Simulation summary

Crystal  Symmetry  Method  Remark  Result
La-Sc-Mg compound La3ScMg4  P4/mmm  r2SCAN  -  5d-projected local density of states at the Fermi level per eV per lanthanum atom 1.19; 4f-projected local density of states at the Fermi level per eV per lanthanum atom 0.11; 3d-projected local density of states at the Fermi level per eV per scandium atom 1.25
Na2H2S  I4/mmm  r2SCAN  -  conduction-band effective mass parallel to the ab plane 0.60 mₑ; conduction-band effective mass along c 0.30 mₑ
strontium dysprosium molybdenum oxide (Sr2DyMoO6)  P21/c  r2SCAN+U  -  site-averaged Mo spin moment (incl. induced contributions) 1 Bohr magnetons
V-Ni-Ir compound VNi2Ir  I-4m2  r2SCAN  -  volume 12 Å³/atom
γ-In2Se3  -  r2SCAN+SOC  -  energy separation of the spin-split valence bands 0.00 meV; α (VB spin splitting) 0.15 eV Å; spin splitting of the conduction band 0.00 meV; conduction band spin splitting parameter αc 0.06 eV Å
FrCuAm2S4  Cmcm  r2SCAN+rVV10  -  formation energy per atom -1.7 eV/atom
Ta-Mn-Rh compound Ta3Mn2Rh  P4/mmm  r2SCAN  metallic, and in good metals electrons carry most of the heat  Pugh ratio (K/G) 2.71; compressional wave velocity 5.13 km/s; transverse elastic wave velocity vt 2.55 km/s; average sound velocity 2.86 km/s; θD 348 K; minimum lattice contribution to the thermal conductivity 0.95 W m⁻¹ K⁻¹
Zr-Ni-Sn compound Zr2Ni9Sn  P4/mmm  r2SCAN  -  number of electrons in occupied 5p states per Sn atom 3.0; mean energy of the filled tin 5p states measured from the Fermi level -4.73 eV